Computed values

HSE06 gives a nanosheet of LaPtI a theoretical widest band gap in the vicinity of the Fermi level of 1.482 eV and a theoretical E_gap (HOMO-LUMO) of 1.482 eV.
PBEsol gives Fe5Ir4 (I4/mmm) (remark: not the ground state) an atomic volume of 12.2 Å³/atom.
r²SCAN predicts that a Rh_{Si} center in tetragonal Co2HfSi2 (I4/mmm) (1 in every 10 substituted) has a substitution energy of 2.11 eV.
LDA gives the rhombohedral Y4N3(11-20) surface (R-3m) (8.6 Å thick film) (remark: doubtful: it includes the strain energy of another functional's geometry) a specific surface energy of 2.04 J/m².
r²SCAN predicts that a neutral Sb vacancy in AuSnSb (P3m1) (27-atom cell) has a mean density of states in a window of roughly ±0.4 eV centred on E_F of 0.464 states/eV per atom.
SevenNet-0 (machine-learned potential) predicts that a Na_{Ge} center in rutile germanium dioxide (1 in every 16 substituted) has a substitution energy of 7.31 eV.
MS0 gives a Cu_{Zr}^{0} center in tetragonal ordered Zr0.5Ti0.5CuSi2 (P4mm) (32-atom host supercell, chemical potentials taken from the elemental phases) (remark: doubtful: it includes the strain energy of another functional's geometry) a ΔE_f of 3.85 eV.
LDA gives a neutral O interstitial in YSc7 (Fm-3m) (32-atom cell) a mean density of states in a window of roughly ±0.4 eV centred on E_F of 1.787 states/eV per atom.
r²SCAN predicts that an Al_{Ge} center in tetragonal LaPd4Ge2 (P42/mnm) (1 in every 8 substituted) has a mean density of states in a window of roughly ±0.4 eV centred on E_F of 0.512 states/eV per atom.
r2SCAN+SOC predicts that the tetragonal Mg2Rh2Si(100) surface (P4/mbm) (6.1 Å thick film) has a vacuum work function of 3.74 eV.
vdW-DF3-opt1 gives a Cu_{S}^{0} center in rhombohedral Cu3TeS3F (R3m) (32-atom host supercell, chemical potentials taken from the elemental phases) (remark: doubtful: it includes the strain energy of another functional's geometry) a ΔE_f of 1.62 eV.
PBEsol gives the (101) surface of Ta4GeSi (P4/mcc) (5.9 Å film) a theoretical energy gap of 0.00 eV.
LDA predicts that a Sb_{P} center in orthorhombic BaInP (Pnma) (1 in every 8 substituted) (remark: doubtful: it includes the strain energy of another functional's geometry) has a substitution energy of 0.38 eV.
PBEsol gives a slab model of the (010) surface of ScTiGe4 (slab thickness of about 9 Å, indexed in the ordered cell, Sc atoms nearest the surface replaced with La) a mean density of states in a window of roughly ±0.2 eV centred on E_F of 0.576 states/eV per atom, a spin polarisation in the vicinity of the Fermi level of -2.56 % and a largest local spin magnetic moment μ_spin of 0.081 Bohr magnetons.
HSE06 predicts that a N_{i}^{0} center in cubic Sr4Ag (Pm-3m) (35-atom supercell) has a mean density of states in a window of roughly ±0.4 eV centred on E_F of 0.777 states/eV per atom.
AM05 gives a neutral Fe-on-Ir antisite in MgFeIr2 (P4/mmm) (32-atom cell, from the pure elements) (remark: doubtful: it includes the strain energy of another functional's geometry) a ΔE_f of 0.60 eV.